DFT-r2SCAN predicts that Co2MnSi in P4/mmm has a Co 3d electron count per atom (filled states) of 7.9, a DOS-weighted average of E − EF over occupied Co 3d states of -2.27 eV, a Mn 3d electron count per atom (filled states) of 5.8, a DOS-weighted average of E − EF over occupied Mn 3d states of -2.54 eV, a Si 3p electron count per atom (filled states) of 3.0 and a DOS-weighted average of E − EF over occupied Si 3p states of -4.94 eV.
DFT-r2SCAN gives SnK2Si6O15 in P-1 a Vzz at the K nucleus of -1.29 ×10²¹ V/m², a K quadrupolar asymmetry parameter ηQ of 0.90, an abs(CQ) for K of 1.88 MHz, a maximum potassium nuclear quadrupole resonance (NQR) frequency of 1.06 MHz, a Vzz at the Sn nucleus of 2.69 ×10²¹ V/m² and a Sn quadrupolar asymmetry parameter ηQ of 0.04.
DFT-r2SCAN predicts that Au6Pd2Nb in C2/m has a ħω_p (intraband, unscreened) of 3.63 eV, a smallest principal value of unscreened ħω_p of 3.19 eV, a solar absorptance at zero transmittance of 39 %, a VLT (10 nm film) of 11 %, a spectral width of the indefinite-permittivity range of 0.00 eV and an average imaginary part of the interband relative permittivity (800–2500 nm) of 36.
DFT-HSE06 predicts that CsCuTc2O8 in P-3 has a theoretical bandgap of 1.84 eV.